PBE0-1/3+SOC run on Ra3BaF8 in #221 finished: atomic volume = 21.2 Å³/atom
optB88-vdW run on AlZn2Y in #166 finished: atomic volume = 19.7 Å³/atom
PBEsol run on MgCd2S3 in P-3m1 finished: atomic volume = 19.0 Å³/atom
r2SCAN run on Ba3Sr5Sn16 in Pm finished: atomic volume = 35.1 Å³/atom
BEEF-vdW run on PbCaSr2Te4 in #10, +1% [001] uniaxial strain finished: atomic volume = 37.3 Å³/atom
PBEsol run on BiSr2SbO6 in #148, at 4 gigapascals finished: atomic volume = 14.3 Å³/atom
HSE06 run on ordered Hg0.25Zn0.75S0.25Te0.75 in #156, (10-10) plane strained biaxially by +2.4% finished: atomic volume = 29.0 Å³/atom
PBEsol run on Al2Ag3Cu3 in #189 finished: atomic volume = 14.3 Å³/atom
LDA run on Cu5In in P-62m finished: atomic volume = 12.4 Å³/atom
LDA run on Sc2ZnO in #160 finished: atomic volume = 14.3 Å³/atom
PET-OMAD-S (machine-learned potential) run on MoVZr in #156 finished: atomic volume = 16.3 Å³/atom
PBEsol run on La2FeAlO6 in I4/m (remark: not the ground state) finished: atomic volume = 11.4 Å³/atom
r2SCAN run on ordered Cs0.25Rb0.75O in #5 finished: atomic volume = 23.1 Å³/atom
rVV10 run on PtBr2ClI in #12 finished: atomic volume = 27.6 Å³/atom
PBEsol run on SnLaMg in #139 finished: atomic volume = 27.9 Å³/atom
PET-MAD-S 1.6+D3(BJ) (machine-learned potential) run on TaLiN2 in #122 finished: atomic volume = 12.9 Å³/atom